First-principles data

r²SCAN+D3(BJ) run on copper(II) fluoride (CuF2) (space group Pbca, orthorhombic), -1% [100] uniaxial strain finished: calculated band gap = 1.6 eV
DFT-r2SCAN run on ruthenium cobalt nickel silicide RuCo2NiSi8 (space group C2/m, monoclinic), -1% biaxial strain parallel to (100) finished: a = 12.87 Å, length of lattice vector b = 3.749 Å, length of lattice vector c = 6.572 Å, mass per unit volume = 5.336 g/cm³, average nearest-neighbour interatomic distance = 2.297 Å, minimum first-shell distance around Co = 2.269 Å
DFT-r2SCAN run on Li2SbAsO6 (space group R-3), R-3 order with 100% unlike pairs finished: cell volume per atom = 10 Å3/atom
SevenNet-0 (machine-learned potential) run on tin bismuth tantalum oxide Sn2BiTaO6 (space group R-3, rhombohedral) finished: bulk modulus K = 74 GPa
DFT-PBEsol run on Ag4SiCO6 (space group C2) (remark: doubtful: it includes the strain energy of another functional's geometry) finished: formation energy from the elements = -0.8 eV/atom
GFN1-xTB (tight binding) run on CSi3 (space group P3m1, trigonal) finished: cell volume per atom = 16 Å3/atom
PET-OMAD-S (machine-learned potential) run on CaF2-type nickel disilicide, -2.4% [001] uniaxial strain finished: E_strain = 2.974 meV atom⁻¹, uniaxial stress (tension positive) = -3.052 GPa
rev-vdW-DF2 run on ScBN2 (space group P-6m2, hexagonal) finished: mass per unit volume = 3.413 g/cm³, average nearest-neighbour interatomic distance = 1.835 Å, a = 3.011 Å, length of lattice vector c = 15.58 Å, mean distance between the scandium site and the 3 closest atoms = 1.901 Å
GLLB-SC run on Li4SiGeO6 (space group Cm, monoclinic), +2.4% [001] uniaxial strain (remark: doubtful: the differences between the cells may be largely numerical noise or rounding) finished: hole conductivity effective mass (directional harmonic mean) = 3.676 mₑ
DFT-PBEsol run on ordered Mg0.5Cd0.5Te (space group I-42d, tetragonal), +2% [001] uniaxial strain finished: static dielectric constant ε0 = 10
r²SCAN+rVV10 run on W4S3Se2Te3 (space group Pm, monoclinic), +1.5% biaxial strain parallel to (001) finished: first-shell Se bond distance (max.) = 2.573 Å, strain component in the direction normal to (001) = -1.326 %
DFT-r2SCAN run on Hf2ZrTiO8 (space group P-42m), +1.2% biaxial strain in the (001) plane finished: cell volume per atom = 11 Å3/atom
DFT-r2SCAN run on tantalum niobium carbide TaNbC (space group P3m1, trigonal), ordering with P3m1 symmetry, 33% of pairs unlike finished: average DOS within approximately ±0.4 eV of the Fermi level = 0.305 states/eV per atom
PET-OMAD-S (machine-learned potential) run on GeSi2N4 (space group Pm, monoclinic), +1.5% [100] uniaxial strain finished: cell volume per atom = 11 Å3/atom
DFT-r2SCAN run on ruthenium iridium nickel silicide Ru2IrNiSi8 (space group P2/m, monoclinic), -1% biaxial strain parallel to (001) finished: first-shell Si bond distance (max.) = 3.008 Å, strain component in the direction normal to (001) = 1.686 %
SevenNet-l3i5 (machine-learned potential) run on Ag3Bi (space group Pm-3m) finished: polycrystalline longitudinal elastic wave velocity vl = 2.691 km s⁻¹, transverse wave speed cT in a polycrystalline solid = 0.931 km s⁻¹, Debye characteristic temperature from elastic data = 113.9 K